TiFeIr₄Zn₂ (space group P4/mmm) | r2SCAN | lightness (L*): 80 | color coordinate a*: 1 | CIELAB b* (+ yellow, − blue): -1 | C* (CIELAB color): 1
La2Rh4CuSb3 (space group P-4m2) | r2SCAN | formation enthalpy: -0.8 eV/atom
6H-perovskite Ba₃DyRu₂O₉ | r2SCAN | G: 56.3 GPa | Young's modulus (Y): 148 GPa | negative ratio of transverse to axial strain: 0.31 | theoretical density: 6.99 g/cm³ | incompressibility K: 132 GPa | universal anisotropy index A^U: 0.23
Yb2Co3O8 (space group C2) | r2SCAN+U | m(Yb): 0.93 Bohr magnetons